r²SCAN ΔSCF on r²SCAN+rVV10 geometries gives a C atom (in C5H5Ru; bonded to H, 2 C and Ru; one of 5 alike) of the adsorbed product of the step RuCp2 → Ru(C5H5)* + C5H5* on bare TiN(100) surface (coverage 0.86 per nm²) (remark: its lab check passed, but had no case like this; the product may have lower forms) a core-level C 1s binding energy (from the Fermi level, calibrated to one measured line) of 284.83 eV.
PBEsol ΔSCF on r²SCAN+rVV10 geometries predicts that a C atom (in C3H9Si; bonded to 3 H and Si; one of 3 alike) of reacted SiMe3Cl (split into C3H9Si (on O) and Cl (on Ir)) on Ir(111) slab with a p(2×2) array of O adatoms in threefold fcc positions (¼ monolayer) (coverage 0.98 per nm²) (remark: its lab check passed, but had no case like this; other products may be lower) has a core-level C 1s binding energy (from the Fermi level, calibrated to one measured line) of 283.38 eV.